At the r2SCAN with HSE06 band edges level, selenium incorporated on the oxygen sublattice in ordered Hf₀.₅Zr₀.₅O₂ [#2] (ordered alloy, 2i site coordinated by 1 Hf, 2 Zr and 1 O, mean distance 2.20 Å) (remark: such peaks were too low in GaN) shows an emission peak if radiative (electron capture at charge +2) of 0.91 eV. At the r2SCAN with HSE06 band edges level, Bi on Nb's site in ferroelectric LiNbO3 [R3c] (remark: such peaks were too low in GaN) shows an emission peak if radiative (hole capture at charge -2) of 1.93 eV.